Simulation summary

DFT (r2SCAN) run on La2Co2SnGeC in Cm finished: Vzz at the C nucleus = -3.46 ×10²¹ V/m², ηQ(C) = 0.11
DFT (r2SCAN) run on Sc3AgGa5 in P-62m finished: ε2 at 3 eV excluding the intraband (Drude) term = 17, ε2 at 5 eV excluding the intraband (Drude) term = 9.3
r2SCAN+rVV10 run on CuRe2O8·4H2O in P-1 finished: electron effective mass mn* (density of states) = 17 m0, CB effective density of states at 300 K = 1.8e+21 cm^-3, splitting between the lowest CB and the next like-spin CB = 1.31 eV, exchange splitting between the conduction band minima of the two spin channels = 1.36 eV, hole eff. mass = 25 m0, DOS effective mass m*_DOS (holes) = 12 m0
DFT (r2SCAN) run on ordered SrIn0.5Ga1.5 in Cm finished: volume-specific absorption cross-section σ_abs/V of a small sphere in H₂O (400–700 nm) = 10 μm²/μm³, volume-specific absorption cross-section σ_abs/V of a small sphere in H₂O (700–1350 nm) = 3.6 μm²/μm³
DFT (r2SCAN) run on ordered Ba0.75Sr0.25Pd2 in R3m finished: Pd–Pd nearest-neighbor distance = 2.79 Å, distance between the nearest strontium and palladium atoms = 3.27 Å, distance between the nearest barium and palladium atoms = 3.28 Å
DFT (r2SCAN) run on CoSbP in Pbca finished: Vzz at the Co nucleus = -4.38 ×10²¹ V/m², ηQ(Co) = 0.21, magnitude of CQ(Co) = 44.5 MHz, highest ν_NQR(Co) = 9.49 MHz, Vzz at the Sb nucleus = 9.81 ×10²¹ V/m², ηQ(Sb) = 0.50
DFT (r2SCAN) run on Sc8FeBi2 in Immm finished: Sc 3d PDOS per atom integrated over occupied states = 2.0, DOS-weighted average of E − EF over occupied Sc 3d states = -1.42 eV, Fe 3d PDOS per atom integrated over occupied states = 7.0, DOS-weighted average of E − EF over occupied Fe 3d states = -1.81 eV, Bi 6s PDOS per atom integrated over occupied states = 1.7, DOS-weighted average of E − EF over occupied Bi 6s states = -11.87 eV
DFT (r2SCAN) run on NbNi15Sn4 in P4/mmm finished: mean atomic volume = 12.4 Å3/atom
DFT (r2SCAN) run on Y5Ir3 in P63/mcm finished: ΔEf = -0.78 eV atom⁻¹
r2SCAN+rVV10 run on La4PTe2Se in P2/m finished: 11 component of the elastic stiffness tensor in Voigt notation = 112 GPa, 12 component of the elastic stiffness tensor in Voigt notation = 34.7 GPa, 13 component of the elastic stiffness tensor in Voigt notation = 52.4 GPa, 22 component of the elastic stiffness tensor in Voigt notation = 114 GPa, 23 component of the elastic stiffness tensor in Voigt notation = 52.1 GPa, 33 component of the elastic stiffness tensor in Voigt notation = 98.6 GPa
r2SCAN+U shifted to the HSE06 gap run on SrNiF5 in P212121 finished: refractive index at 589 nm for light polarized along a = 1.71, RI at 589 nm (along b) = 1.68, nc(589 nm) = 1.75
DFT (r2SCAN) run on NbV5Mo4 in P4/mmm finished: Nb-4d N(EF) per eV per Nb atom = 0.87, V-3d N(EF) per eV per V atom = 0.91, Mo-4d N(EF) per eV per Mo atom = 0.53
r2SCAN+rVV10 run on Ca2ZnSb2 in Ibam finished: Vzz at the Ca nucleus = -0.61 ×10²¹ V/m², ηQ(Ca) = 0.62, magnitude of CQ(Ca) = 0.597 MHz, highest ν_NQR(Ca) = 0.123 MHz, Vzz at the Zn nucleus = 1.48 ×10²¹ V/m², ηQ(Zn) = 0.03
DFT (r2SCAN) run on YScIr in C2/m finished: ħω_p = 2.41 eV, RMS Fermi velocity = 2.41 ×10⁵ m/s, ρ0 × λ = 22.7 ×10⁻¹⁶ Ω m², minimum unscreened plasma frequency = 2.20 eV, maximum plasma frequency = 2.67 eV, ρλ along the most favorable axis = 19.4 ×10⁻¹⁶ Ω m²
DFT (r2SCAN) run on YScPt2Ga4 in Amm2 finished: CIELAB lightness L* = 78, a* coordinate in CIELAB color space = 2, b* value = 2, CIELAB chroma = 2
DFT (r2SCAN) run on Fe2TaSn in Fm-3m finished: reflectance at 450 nm = 47 %, reflectance at 550 nm = 46 %, reflectance at 633 nm = 52 %, reflectance at 650 nm = 52 %
DFT (r2SCAN) run on CaGeSeO6 in P-31c finished: energy above the ground-state hull = 83 meV atom⁻¹, cohesive energy (E_coh) = 4.57 eV atom⁻¹, ρ_calc = 4.58 g/cm^3
r2SCAN+rVV10 run on CuC2O2N2H10Cl2 in P-1 finished: magnitude of CQ(Cu) = 58.4 MHz, highest ν_NQR(Cu) = 29.4 MHz, Vzz at the C nucleus = 4.56 ×10²¹ V/m², ηQ(C) = 0.08, Vzz at the O nucleus = -24.1 ×10²¹ V/m², ηQ(O) = 0.93
r2SCAN+rVV10 run on C14H20N2O10 in P-1 finished: ⟨q_Bader⟩(C) = 0.64 e, ⟨q_Bader⟩(H) = 0.31 e, ⟨q_Bader⟩(O) = -1.25 e, ⟨q_Bader⟩(N) = -1.27 e
DFT (r2SCAN) run on Ca2ZnSi2O7 in P-421m finished: modulus of rigidity (G) = 39.7 GPa, E = 105 GPa, negative ratio of transverse to axial strain = 0.32, ρ_calc = 3.42 g/cm^3, bulk modulus (K) = 99.8 GPa, universal anisotropy factor AU = 0.67; vs expt.: density 3.4 g/cm³ (hardystonite)
DFT (r2SCAN) run on CdSeO4 in Pmn21 finished: electron effective mass m* = 0.36 m0
DFT (r2SCAN) run on AcPt2Si2 in P4/nmm finished: ε2 at 3 eV excluding the intraband (Drude) term = 9.8, ε2 at 5 eV excluding the intraband (Drude) term = 8.2
DFT (r2SCAN) run on ScTa5C4 in C2/m finished: Sc 3d PDOS per atom integrated over occupied states = 1.9, Ta 5d PDOS per atom integrated over occupied states = 3.8, DOS-weighted average of E − EF over occupied Ta 5d states = -3.12 eV, C 2p PDOS per atom integrated over occupied states = 3.3, DOS-weighted average of E − EF over occupied C 2p states = -4.16 eV
r2SCAN+rVV10 run on TlNbOBr4 in C2 finished: Vzz at the Tl nucleus = -2.35 ×10²¹ V/m², ηQ(Tl) = 0.01, Vzz at the Nb nucleus = -16.0 ×10²¹ V/m², ηQ(Nb) = 0.09, magnitude of CQ(Nb) = 124 MHz, highest ν_NQR(Nb) = 20.6 MHz